Within ωB97M-V/SMD//B3LYP-D4, the first transition state in the aqueous cleavage of the Ga-O bond of Ga(OH)F(H2O)-OGa(OH)2(H2O) (a cluster model of Ga2O3) by H2O2 (keeping its O-O bond) (3 further explicit waters, etchant at 1 mol/L, a path on which the metal first binds the new group; at this point: Ga-O forms) is found to have a Ga-O Wiberg bond order (bond to the leaving group) of 0.54, an intrinsic atomic orbital charge on the central Ga of 1.45 e, an intrinsic atomic orbital charge on the leaving O of -0.83 e and a Ga-O Wiberg bond order (forming bond) of 0.04.
Within scalar-relativistic r²SCAN, an isolated neutral Sr–Rh atom pair (spin-polarized (unrestricted), lowest state found) is found to have an expectation value of S² (2.2 Å apart) of 0.76.
Within r2SCAN meta-GGA, oxygen vacancy (V_O) close to the interface between amorphous Al₂O₃ and amorphous In₃GaZn₂O₈ (2.1 Å into the amorphous Al2O3 from interface 2, total charge +1, reaction: H in the O vacancy → the vacancy + H on a nearby anion) (remark: one path at one site in one model; not checked against measurements) is found to have a forward barrier of 3.02 eV.
gaseous Rh(iPr-amd)(CO)2⁻ (doublet, anion of: dicarbonyl(N,N'-diisopropylacetamidinato)rhodium) was studied in ωB97X-D3(BJ), where its Hirshfeld charge on the Rh atom equals 0.14 e, its Hirshfeld charge on the N,N'-diisopropylacetamidinato ligand equals -0.54 e, its Hirshfeld charge on each carbonyl ligand equals -0.30 e, its Hirshfeld spin population on the Rh atom equals 0.42, its Hirshfeld spin population on the N,N'-diisopropylacetamidinato ligand equals 0.14 and its Hirshfeld spin population on each carbonyl ligand equals 0.22.
The reaction C4H9S* + H2 → BuSH + H* at a full inhibitor layer of butanethiol (bound by BuSH + OH* → C4H9S* + H2O; 3.0 per nm²) on hydroxylated monoclinic ZrO₂(1̄11) with 4.5 bridging OH nm⁻² (simulation cell cross-section 1.33 nm²) was studied in r²SCAN+rVV10 (remark: the reference surface relaxed to a lower form; the surface rearranged as it relaxed), where its length of the new H-Zr bond in the product equals 1.99 Å.
A knocked-on silicon atom in O2 Si1 (α-quartz type, PKA coordinated by 4 O, 180-atom supercell, 0 K, recoil direction [-0.76 1 -0.24 0.7], 9° from the direction to a bonded neighbor, impact parameter 0.2 Å with the O atom 1.6 Å ahead, PKA energy 29.7 eV, single trajectory) was studied in r²SCAN molecular dynamics, where its potential energy over the perfect crystal's (at 3.94 fs) equals 11.70 eV, its potential energy over the perfect crystal's (at 5.61 fs) equals 13.23 eV, its potential energy over the perfect crystal's (at 7.4 fs) equals 10.30 eV, its potential energy over the perfect crystal's (at 11.41 fs) equals 11.14 eV, its potential energy over the perfect crystal's (at 16.92 fs) equals 13.15 eV and its potential energy over the perfect crystal's (at 24.98 fs) equals 15.68 eV.
Within DFT (PBEsol), silver replacing titanium in rock-salt TiN (remark: not checked against measurements) is found to have a change in formation energy at a hydrostatic volume change of -1.5% of 169 meV, a change in formation energy at a hydrostatic volume change of +1.5% of -165 meV, a change in formation energy at -2% biaxial strain in the (001) plane of 350 meV, a change in formation energy at +2% biaxial strain in the (001) plane of -362 meV, a change in formation energy at -1% strain under uniaxial stress along [100] of 72 meV and a change in formation energy at +1% strain under uniaxial stress along [100] of -76 meV.
Within HSE06 hybrid DFT, nitrogen replacing oxygen in o-HfO₂ (No. 29) (charge 0, spin 1/2, on the O site with 3 Hf at a mean 2.10 Å, about C1 symmetry, nucleus: N with 3 Hf at 2.10 to 2.18 Å, part of the defect and with the most spin) (remark: the electron may be partly the host's own) is found to have an isotropic ¹⁴N hyperfine coupling a of 18.8 MHz, an axial ¹⁴N hyperfine coupling b (A∥ = a + 2b) of 37.0 MHz, a quadrupole coupling eQVzz/h of ¹⁴N of 6.11 MHz, a field-gradient asymmetry η of 0.14, a net spin on the atom (in its Voronoi cell) of 0.841 electrons and a net s spin on the atom (in its PAW sphere) of 0.017 electrons.
Within harmonic transition-state theory on RPBE//rev-vdW-DF2, the reaction BCl* → B* + Cl* on Rh(211) is found to have a log10 of the forward rate constant in s⁻¹ (200 °C) of 9.9, a log10 of the forward rate constant in s⁻¹ (300 °C) of 10.3, a log10 of the forward rate constant in s⁻¹ (400 °C) of 10.6 and a log10 of the backward rate constant in s⁻¹ (300 °C, per site at unit coverages) of 5.3.
Within r2SCAN meta-GGA, the (001) antiphase boundary in Cu3 Pd1 (No. 221) (R = 1/2[110]) (remark: this method missed its lab check) is found to have a fault energy of -42.3 mJ/m².
Within r²SCAN ΔSCF, an O atom (neighbours Zn at 1.96 Å (which has 4 O), In at 2.04 Å (6 O), In at 2.23 Å (5 O); 2.63 Å from the defect) at interstitial H (charge -1; as H on metal; nearest metals In at 1.8 Å, In at 2.1 Å, Ga at 3.3 Å, Zn at 3.4 Å and In at 3.6 Å) in amorphous oxide with a metal composition of In:Ga:Zn = 2:2:1 (remark: not checked against measurements; a learned potential made the glass; usually not the lowest form at this charge; without the cell's charged background, about 0.2 eV higher per unit of positive charge) is found to have a core-level O 1s binding-energy shift (relative to its element's mean in the defect-free film) of -0.94 eV.
PO on Al/Co-terminated CoAl(110) was studied in optB88-vdW//rev-vdW-DF2 (remark: the same calculation in rev-vdW-DF2 missed its lab check), where its formation energy (against H2O(g), PH3(g) and H2(g)) equals -1.81 eV.
Within r²SCAN+rVV10//rev-vdW-DF2, SiH₂I₂(ads) on (Ni,Si)-terminated NiSi(111) (Si precoverage = 2.6 atoms/nm²) (cell cross-section 1.16 nm^2) (remark: the same calculation in rev-vdW-DF2 missed its lab check on clean surfaces) is found to have an adsorption energy (negative if bound) of -0.61 eV.
one Ni atom on free-standing monolayer 1T-HfSe2 with one Se vacancy in the upper face was studied in RPBE on r²SCAN+rVV10 geometries (remark: the same calculation in r2SCAN+rVV10 missed its lab check), where its binding energy (at its deepest site, against the free atom, positive if bound) equals 3.95 eV, its energy relative to the free atom (at the transition state for passing through) equals -2.63 eV, its energy relative to an adatom on the pristine sheet (at its deepest site) equals -0.46 eV and its energy relative to an adatom on the pristine sheet (at the transition state for passing through) equals 0.87 eV.
The reaction O-H* + HfCpCl3 → O-HfCl3* + CpH (HfCpCl3 = trichloro(cyclopentadienyl)hafnium) on amorphous MoO₃ slab with a surface OH density of 4.1 per nm², modeling the native oxide on molybdenum (in-plane cell area 1.46 nm², pressure of the gas 10 Pa) was studied in transition-state theory on HSE06-D3(BJ)//r²SCAN+rVV10 (remark: r2SCAN+rVV10 missed its lab check on sticking probabilities; one patch of a glass that a learned potential made; with estimated vibrations), where its log10 of the rate constant of the reaction from the adsorbed state in s⁻¹ (250 °C) equals -0.1.
Within ωB97M-V//r²SCAN+rVV10, the reaction N-H* + HfCl4 → N-HfCl3* + HCl at a full inhibitor layer of 1,2-ethanedithiol (bound by ethanedithiol + NH2* → C2H5S2* + NH3; 3.4 per nm²), less one molecule per cell, on non-crystalline Si₃N₄ with 4.3 surface NH₂ and 4.3 surface NH per square nanometer (simulation cell cross-section 1.16 nm²) (remark: not checked against measurements; its edge-sharing tetrahedra may be unusually reactive; one patch of a glass that a learned potential made; other bonds change too; the reference layer relaxed to a lower form; the slab has a lower form) is found to have a reaction energy (from the separated reactants to the adsorbed products) of 0.14 eV and a reaction energy (from the separated reactants to the separated products) of 0.18 eV.